B27 TiSi (001) surface, 5.0-Å-thick slab / PBE / N(E) within ~0.2 eV of E_F 1.253 states/eV per atom
Sr2CuO4 (I4/mmm), (001) surface, 6.1 Å film / PBEsol / N(E) within ~0.2 eV of E_F 0.640 states/eV per atom
RhAl3 (P-6m2), (11-20) surface, 7.3 Å film / PBEsol / N(E) within ~0.2 eV of E_F 0.596 states/eV per atom
WCo (P-6m2), (11-20) surface, 4.0 Å film / PBEsol / N(E) within ~0.2 eV of E_F 1.278 states/eV per atom / spin polarization ratio near the Fermi energy -14.93 % / largest on-site spin moment 1.174 μ_B
Ag3In, (10-10) film, thickness ≈ 8 Å, Au substituted for the outermost In / WC (remark: doubtful) / N(E) within ~0.2 eV of E_F 0.320 states/eV per atom
GeBi2I2 (R-3m), sheet, 1 layer / LDA (remark: doubtful) / N(E) within ~0.2 eV of E_F 0.030 states/eV per atom
fluorite-type PtAl2 (110) surface, 12.6-Å-thick slab / LDA (remark: doubtful) / N(E) within ~0.2 eV of E_F 0.395 states/eV per atom
MoSeTe (Pnma), sheet, thickness 1 layer / r2SCAN+rVV10 (remark: doubtful) / N(E) within ~0.2 eV of E_F 0.157 states/eV per atom
Co2Ag2Al3 (Cm), (010) surface, 5.7 Å film / PW91 / N(E) within ~0.2 eV of E_F 0.958 states/eV per atom
Li2ZnGe (110) surface (F-43m), 10.8-Å-thick slab / PBE+D3(BJ) / N(E) within ~0.2 eV of E_F 0.151 states/eV per atom
CaAg (Cmcm) / WC / N(E) within ~0.2 eV of E_F 0.577 states/eV per atom / average Fermi velocity 5.381 10⁵ m/s
MnFe2 (001) surface (Fmmm), 17.8-Å-thick slab / PBEsol / N(E) within ~0.2 eV of E_F 1.236 states/eV per atom / spin polarization ratio near the Fermi energy 35.50 % / largest on-site spin moment 2.202 μ_B